Formula; Space group; Functional; Remark; Result
La-Co-Al compound LaCo4Al3; R-3m; HSE06; without LO-TO splitting; highest phonon wavenumber at q = 0 (without LO–TO splitting) 400 cm-1
Ge5SnS5Te; P3m1; PBEsol; -; lowest zone-centre optic mode frequency (negative when imaginary) 12.14 cm-1